DFT results

## perovskite SrZrO3, (001) film at +3% biaxial strain, space group Pnma, pseudocubic axes a ≤ b, single domain at 0 K and fixed strain
r2SCAN+rVV10 with PBEsol's Born charges and ε∞ results
remark: not checked against measurements
Tr(ε_static)/3: 60.3
out-of-plane static dielectric constant: 31.0
static κ along the a axis: 75.0
static relative permittivity along the b axis: 75.0
static dielectric constant along c: 31.0

## rutile TiO2 with 2 Sb for Ti and 2 N for O in 8 formula units, lowest arrangement found, stress-free, space group Cm, the ideal rutile cell's axes a ≤ b, single domain at 0 K and fixed strain
DFT (PBEsol) results
remark: the same calculation in r2SCAN+rVV10 missed its lab check; functionals disagree on whether it's polar; the cell is polar, so this may be a frozen ferroelectric's response; undoped rutile TiO2 comes out much too soft
Tr(ε_static)/3: 156
static κ along the a axis: 202
static relative permittivity along the b axis: 202
static dielectric constant along c: 62.9

## rutile phase of TiO₂, (111)-oriented film with 25% of the coherent strain on MoO₂, C2/c symmetry, axes of the ideal rutile cell, a ≤ b, monodomain at 0 K and fixed strain
DFT-LDA results
remark: the same calculation in r2SCAN+rVV10 missed its lab check; undoped rutile TiO2 comes out much too soft
Tr(ε_static)/3: 224
out-of-plane static dielectric constant: 243
static κ along the a axis: 161
static relative permittivity along the b axis: 161
static dielectric constant along c: 350

## rutile cell of 16 TiO₂ formula units with 1 Ti replaced with Ca and 2 H inserted interstitially, lowest-energy configuration found, relaxed to zero stress, space group P1, ideal rutile axes with a ≤ b, single domain at 0 K and constant strain
DFT (PBEsol) results
remark: the same calculation in r2SCAN+rVV10 missed its lab check; the rutile cell can't hold a distortion that may lower it; undoped rutile TiO2 comes out much too soft
Tr(ε_static)/3: 142
static κ along the a axis: 120
static relative permittivity along the b axis: 110
static dielectric constant along c: 197

## polar o-phase of Hf₀.₅Zr₀.₅O₂ (Pca2_1) with Si substituting 3.12% of the cations and 1.56% of the O sites left vacant without charge compensation, σ = 0, single SQS configuration, Zr₁₆Hf₁₅SiO₆₃
r2SCAN+rVV10 results
remark: not checked against measurements
ε_r^S (static, mean): 22.9
⟨ε_∞⟩: 5.00
static dielectric tensor component ε_11 at fixed strain, with 1 along the long axis a: 20.2
static dielectric constant along b at fixed strain: 24.3
static dielectric constant along the polar c axis at fixed strain: 24.2

## anatase TiO₂ co-doped with 2 In substituting for Ti and 2 interstitial Li per 8 formula units, most stable configuration found, cell and ions fully relaxed, P1 symmetry, ideal anatase axes (a ≤ b), single-domain response at fixed strain, T = 0 K
DFT (PBEsol) results
remark: the same calculation in r2SCAN+rVV10 missed its lab check
Tr(ε_static)/3: 27.9
static κ along the a axis: 39.0
static relative permittivity along the b axis: 23.7
static dielectric constant along c: 20.9

## polar orthorhombic (Pca21) ZrO₂ with Ga on 12.5% of the cation sites and compensating vacancies on 3.12% of the O sites, (001) film, 0% epitaxial strain, one Zr₂₈Ga₄O₆₂ SQS supercell
r2SCAN meta-GGA results
remark: not checked against measurements; the polar phase is strongly distorted; linear only in small fields
ε_r^S (static, mean): 35.0
ε_⊥ (static, normal to the film plane, fixed strain): 51.6
static dielectric tensor component ε_11 at fixed strain, with 1 along the long axis a: 20.7
static dielectric constant along b at fixed strain: 32.8
static dielectric constant along the polar c axis at fixed strain: 51.6

## O-deficient, Sc-doped monoclinic Hf₀.₅Zr₀.₅O₂ (P21/c), 6.25% of cation sites holding Sc and 1.56% of O sites empty for charge neutrality, in-plane lattice fixed to the polar phase's (111) plane at +2% biaxial strain, most stable orientation of this phase, one Hf₁₅Zr₁₅Sc₂O₆₃ special quasirandom structure
r2SCAN meta-GGA results
remark: not checked against measurements
ε_r^S (static, mean): 19.8
static relative permittivity perpendicular to the film plane, strain held fixed, long axis inclined about 55° and twofold axis about 55° to the normal, the normal within the obtuse monoclinic angle: 20.2
⟨ε_∞⟩: 4.80
smallest principal static relative permittivity, strain-clamped: 16.7
intermediate principal value of the clamped static dielectric tensor: 20.7
largest principal static dielectric constant at fixed strain: 21.9

## monoclinic HfO₂, space group P21/c, with La on 6.25% and Ta on 6.25% of cation sites, in-plane lattice fixed to the polar phase's (001) plane at +2% biaxial strain, most stable orientation of this phase, one Hf₂₈La₂Ta₂O₆₄ special quasirandom structure
r2SCAN meta-GGA results
remark: not checked against measurements
ε_r^S (static, mean): 20.1
clamped static ε_⊥ with the long axis and the twofold axis in-plane: 23.3
⟨ε_∞⟩: 4.59
smallest principal static relative permittivity, strain-clamped: 16.1
intermediate principal value of the clamped static dielectric tensor: 20.0
largest principal static dielectric constant at fixed strain: 24.2

## aluminum and germanium co-doped monoclinic Hf₀.₅Zr₀.₅O₂ (P21/c) on 6.25% and 3.12% of cation sites respectively, with 1.56% of O sites vacant for charge compensation, σ = 0, single SQS configuration, Zr₁₅Hf₁₄Al₂GeO₆₃
r2SCAN meta-GGA results
ε_r^S (static, mean): 18.8
smallest principal static relative permittivity, strain-clamped: 16.3
intermediate principal value of the clamped static dielectric tensor: 19.2
largest principal static dielectric constant at fixed strain: 21.0

## tetragonal (P42/nmc) ZrO2 with N on 3.12% of the anion sites and compensating vacancies on 1.56% of the O sites, clamped to the polar phase's (001) plane at 0% biaxial strain, in its own lowest orientation, Zr32O61N2 cell
DFT-LDA results
remark: the same calculation in r2SCAN+rVV10 missed its lab check
ε_r^S (static, mean): 42.2
strain-clamped static relative permittivity normal to the film, fourfold axis perpendicular to the film normal: 52.1
smallest principal static relative permittivity, strain-clamped: 21.0
intermediate principal value of the clamped static dielectric tensor: 49.0
largest principal static dielectric constant at fixed strain: 56.5

## tetragonal polymorph of HfO₂ (P42/nmc) with titanium replacing 12.5% of the host cations, in-plane lattice fixed to the polar phase's (111) plane at -2% biaxial strain, most stable orientation of this phase, one Hf₂₈Ti₄O₆₄ special quasirandom structure
r2SCAN meta-GGA results
remark: the same calculation in r2SCAN+rVV10 missed its lab check; the tetragonal cell is distorted, and is tetragonal only on average; linear only in small fields; functionals disagree widely
ε_r^S (static, mean): 38.1
static ε_zz at fixed strain, z along the film normal and the fourfold axis at about 55° to z: 38.0
smallest principal static relative permittivity, strain-clamped: 18.5
intermediate principal value of the clamped static dielectric tensor: 42.1
largest principal static dielectric constant at fixed strain: 53.6

## O-deficient, In-doped monoclinic ZrO₂ (P21/c), 6.25% of cation sites holding In and 1.56% of O sites empty for charge neutrality, σ = 0, single SQS configuration, Zr₃₀In₂O₆₃
DFT-LDA results
ε_r^S (static, mean): 19.1
smallest principal static relative permittivity, strain-clamped: 15.8
intermediate principal value of the clamped static dielectric tensor: 20.0
largest principal static dielectric constant at fixed strain: 21.6

## O-deficient, Al-doped monoclinic HfO₂ (P21/c), 12.5% of cation sites holding Al and 3.12% of O sites empty for charge neutrality, σ = 0, single SQS configuration, Hf₂₈Al₄O₆₂
DFT (PBEsol) results
ε_r^S (static, mean): 18.1
smallest principal static relative permittivity, strain-clamped: 14.9
intermediate principal value of the clamped static dielectric tensor: 19.3
largest principal static dielectric constant at fixed strain: 20.0

## monoclinic (P21/c) ZrO2 with Ge on 6.25% of the cation sites, with the dopants filling adjacent cation planes in turn, normal to the polar phase's c axis, stress-free, Zr30Ge2O64 cell
r2SCAN+rVV10 results
ε_r^S (static, mean): 19.7
smallest principal static relative permittivity, strain-clamped: 16.5
intermediate principal value of the clamped static dielectric tensor: 20.1
largest principal static dielectric constant at fixed strain: 22.5

## charge-compensated Y-doped tetragonal HfO₂ (P42/nmc) with Y on 6.25% of cation sites and vacancies on 1.56% of O sites, in-plane lattice fixed to the polar phase's (111) plane at +1% biaxial strain, most stable orientation of this phase, one Hf₃₀Y₂O₆₃ special quasirandom structure
r2SCAN+rVV10 results
remark: this method missed its lab check; the tetragonal cell is distorted, and is tetragonal only on average
ε_r^S (static, mean): 49.4
static ε_zz at fixed strain, z along the film normal and the fourfold axis at about 55° to z: 30.5
smallest principal static relative permittivity, strain-clamped: 19.0
intermediate principal value of the clamped static dielectric tensor: 36.9
largest principal static dielectric constant at fixed strain: 92.2

## monoclinic HfO₂, space group P21/c, with Lu on 6.25% and Ta on 6.25% of cation sites, σ = 0, single SQS configuration, Hf₂₈Lu₂Ta₂O₆₄
HSE06 hybrid DFT results
ε_r^S (static, mean): 17.5
smallest principal static relative permittivity, strain-clamped: 14.6
intermediate principal value of the clamped static dielectric tensor: 18.0
largest principal static dielectric constant at fixed strain: 19.8

## TiO₂ (anatase, 16 f.u.) with 1 of the Ti sites occupied by Zn and 1 of the O sites vacant, lowest arrangement found, stress-free, space group Pm, the ideal anatase cell's axes a ≤ b, single domain at 0 K and fixed strain
r2SCAN+rVV10 with PBEsol's Born charges and ε∞ results
remark: this method missed its lab check; the cell is polar, so this may be a frozen ferroelectric's response
Tr(ε_static)/3: 43.6
static κ along the a axis: 50.9
static relative permittivity along the b axis: 55.7
static dielectric constant along c: 24.3

## O-deficient, Zn-doped monoclinic Hf₀.₅Zr₀.₅O₂ (P21/c), 3.12% of cation sites holding Zn and 1.56% of O sites empty for charge neutrality, σ = 0, single SQS configuration, Zr₁₆Hf₁₅ZnO₆₃
r2SCAN+rVV10 results
ε_r^S (static, mean): 18.4
smallest principal static relative permittivity, strain-clamped: 15.3
intermediate principal value of the clamped static dielectric tensor: 19.2
largest principal static dielectric constant at fixed strain: 20.5

## BaSnO₃ perovskite, (001) thin film, -3% in-plane biaxial strain, I4/mcm, pseudocubic setting with a ≤ b, single domain, clamped cell, 0 K
r2SCAN+rVV10 with PBEsol's Born charges and ε∞ results
remark: not checked against measurements
Tr(ε_static)/3: 16.8
out-of-plane static dielectric constant: 21.7
static κ along the a axis: 14.3
static relative permittivity along the b axis: 14.3
static dielectric constant along c: 21.7

## N-doped monoclinic HfO₂ (P21/c) with N on 3.12% of anion sites and charge-compensating vacancies on 1.56% of O sites, fully relaxed Hf₃₂O₆₁N₂ supercell
r2SCAN+rVV10 results
ε_r^S (static, mean): 17.3
smallest principal static relative permittivity, strain-clamped: 14.6
intermediate principal value of the clamped static dielectric tensor: 18.1
largest principal static dielectric constant at fixed strain: 19.1

## lanthanum and titanium co-doped monoclinic ZrO₂ (P21/c) on 6.25% and 3.12% of cation sites respectively, with 1.56% of O sites vacant for charge compensation, σ = 0, single SQS configuration, Zr₂₉La₂TiO₆₃
DFT-LDA results
ε_r^S (static, mean): 20.3
smallest principal static relative permittivity, strain-clamped: 17.2
intermediate principal value of the clamped static dielectric tensor: 20.8
largest principal static dielectric constant at fixed strain: 22.9

## perovskite SrTiO3, (110) film clamped to the lattice of CaRuO3, space group Imma, pseudocubic axes a ≤ b, single domain at 0 K and fixed strain
DFT-LDA results
remark: the same calculation in r2SCAN+rVV10 missed its lab check; functionals disagree over twofold along one direction; functionals disagree on whether it's polar; omits the quantum motion that keeps real SrTiO3 non-polar
Tr(ε_static)/3: 318
out-of-plane static dielectric constant: 434
static κ along the a axis: 423
static relative permittivity along the b axis: 435
static dielectric constant along c: 96.2

## TiO₂ in the anatase structure, (101) film biaxially strained by +0.5%, C2/m structure, indexed on the parent anatase cell, single domain, clamped at constant strain, 0 K
DFT (PBEsol) results
remark: the same calculation in r2SCAN+rVV10 missed its lab check
Tr(ε_static)/3: 53.7
out-of-plane static dielectric constant: 55.9
static κ along the a axis: 60.9
static relative permittivity along the b axis: 70.4
static dielectric constant along c: 30.0